DFT results

* Ga6NiLa2(111) (space group Fm-3m), thickness t = 15.3 Å: SevenNet-0 (machine-learned potential) γ_surf 0.86 J m⁻²
* Ga2TeSe4 (space group I4/m): DFT-r2SCAN volume 26.8 Å3/atom
* CuMo5Nb6(001) (space group Immm), thickness t = 6.7 Å: DFT-HSE06 calculated VBM–CBM gap 0.00 eV
* SnGe2Si3N8 (space group Pm), In substituting for Ge (site 1 of 2), 1 in 4: DFT-PBEsol (remark: doubtful: the moment doesn't fit the electron count, so bands are partly filled on this k-mesh) calculated widest gap in the density of states around EF 2.154 eV, calculated energy separation between the highest filled and lowest empty states 0.000 eV
* Nb4Ta4CN3 (space group P3m1): r2SCAN+SOC N(E) within ~0.4 eV of EF 0.402 states/eV per atom
* Al2Y6N (space group Fm-3m): SCAN+rVV10 calculated VBM–CBM gap 0.00 eV
* Al4Ir3Ru3Ti2 (space group Imm2), Rh_Ir (next to 6 Al, 4 Ir, 2 Ru and 2 Ti), 1/6 substitution: r2SCAN+rVV10 N(E) within ~0.4 eV of EF 0.251 states/eV per atom
* Ga4N3P(11-20) (space group R3m), thickness t = 5.0 Å: DFT-PBEsol CBM depth below vacuum 4.41 eV
* AgTiZr (space group P4/nmm): DFT-PBEsol bulk modulus 119 GPa
* CoSbS (space group P21/c): DFT-HSE06 (remark: doubtful: it includes the strain energy of another functional's geometry) ΔEf -0.37 eV per atom
* Pt3Cu4Pb (space group P-1): DFT-HSE06 N(E) within ~0.4 eV of EF 0.232 states/eV per atom
* AlIn6P3As4 (space group Cm): AM05 N(E) within ~0.4 eV of EF 0.433 states/eV per atom